Simulation summary

1. clean Pt(111) surface, surface Pt atom (bonded to 9 Pt, and to Si of the adsorbate; 0.2 Å above the adsorbate-free surface's top heavy atom) beside the adsorbed product of the step SiCl4 → SiCl3* + Cl*, coverage 0.94 per nm²: r2SCAN on r2SCAN+rVV10 geometries (remark: the program warned about the relaxation's electronic state; the product may have lower forms) ground-state Bader charge of Pt -0.60 e, Pt Bader charge (core-hole state, incl. hole charge) -0.49 e